crystal & space group & system & functional & remark & result \\
\hline
zinc-blende GaAs & F-43m & interstitial N, charge 0, C2v symmetry, local vibrational mode: the highest of 3, mainly a stretch of As-N & PBEsol at r²SCAN's lattice & - & harmonic mode frequency ω (64-site supercell, Brillouin zone sampled at one point) 746 1/cm \\
reaction Mo((CH3)3CN)2Cl2* → Mo(CH3C(CH2)(CH3)N)((CH3)3CN)Cl2* + H* on Mo(110) precovered with 2.3 (CH3)3CN per nm² & - & 1.75 nm² surface supercell & harmonic transition-state theory on RPBE//rev-vdW-DF2 & may be too fast, as any rise to the separated fragments isn't counted & log10 of the reactive sticking probability at 300 °C, assuming no blocking by the layer -30.2 \\
a Ga vacancy near the interface of pseudomorphic In0.5Ga0.5As on InP(001) & - & 2.3 Å into the In0.5Ga0.5As from interface 1, at a site bonded to 4 As & r2SCAN & one site in one model; the defect moves or rebonds away from this site; not converged with the cell's size; the same calculation in HSE06 missed its lab check & U_eff (q = 0) -0.14 eV; U_eff (q = -1) -0.19 eV; U_eff (q = -2) 0.33 eV \\
CH3N(CH2)CH2 on Al-terminated Ni2Al3(10-11) & - & - & optB88-vdW//rev-vdW-DF2 & the same calculation in rev-vdW-DF2 missed its lab check & formation energy relative to CH4(g), NH3(g) and H2(g) 1.24 eV \\
a-GaZnO (Ga:Zn = 1:2) & - & O atom (neighbours Ga at 1.87 Å (which has 4 O), Zn at 1.97 Å (4 O), Zn at 2.03 Å (4 O), Zn at 2.43 Å (5 O); 2.29 Å from the defect) at an O vacancy (charge +2; the missing O was bonded to 1 Ga and 2 Zn; nearest metals Zn at 2.0 Å, Ga at 2.0 Å, Zn at 2.2 Å, Ga at 3.2 Å and Zn at 3.2 Å) & r²SCAN with half a core hole & such values missed their lab check; a learned potential made the glass; includes a lasting rearrangement of the glass & O K-edge absorption onset shift relative to the same atom without the defect 0.11 eV; O K-edge absorption centroid shift relative to the same atom without the defect -0.73 eV \\
ZrHfO4 & Pc & substitutional Fe on the Hf site, total spin moment of 5 μB in the -1 charge state and 4 μB in the -2 charge state & DD-r²SCAN & such barriers missed their lab check, and real ones can be far lower & Marcus electron-capture barrier, q = -1 0.52 eV \\
pristine ruthenium (0001) surface & - & one impact of a neutral 35 eV Ar atom, incidence ⊥ surface, top-layer Ru 0.77 Å off the incident axis, another Ru 1.30 Å off it at depth 2.0 Å, slab T = 0 K, depth from the top host atom (+ below, − above) & r²SCAN molecular dynamics & one trajectory, not a mean & potential energy gained by the system at time 129.3 fs 14.42 eV \\
clean rutile SnO2(110) & - & ordered monolayer of the phosphonic acid C6H7O3P (R-PO(OH)2 → RPO3H* + H*, R = phenyl, H* on a surface anion), 4.66 molecules/nm², 2 per cell & rev-vdW-DF2 & this kind of calculation missed its lab check; sensitive to the slab's thickness; not every molecule is bonded to the surface; protons moved, so the layer isn't quite the equation's product & monolayer thickness (top atom of the uncoated surface to top atom of the molecules, excluding H) 6.5 angstrom \\